DFT results

Calculations on CsRbCu4Cl4I2 in Pm with r2SCAN yield a CBM effective mass of 0.41 m_e.

With LAK, we obtain for Ru2GeSi in P21 (remark: doubtful: the gap is so narrow that the bands may be inverted) a CBM effective mass of 1.32 m_e.

Experimentally, WO3 (P21/c) has an electron mass of 0.9 m_e (298 K, approximate value). With r2SCAN, we obtain for WO3 in Pbcn, #60 (remark: doubtful) a CBM effective mass of 0.40 m_e.

With PBEsol+D3, we obtain for HZn2PSe5 in P-1, #2 (remark: doubtful) a CBM effective mass of 1.21 m_e.

With r2SCAN+D4, we obtain for In2Si2O7 in P21/m (+1.5% uniaxial strain along [100]) a CBM effective mass of 0.34 m_e.

With rev-vdW-DF2, we obtain for Mg3Sn2ZnO6 in P4mm, #99 (at 1.5 gigapascals) a CBM effective mass of 0.33 m_e.

Calculations on C8H6N2O2Se4 in P-1, #2 ((100) in-plane biaxial strain of +1.6%) with rVV10 (remark: doubtful) yield a CBM effective mass of 0.71 m_e.

With HSE06, we obtain for Zr4Rh4SbAs3 in P-43m, #215 (-0.75% strain applied along the [001] axis) (remark: doubtful) a CBM effective mass of 0.32 m_e.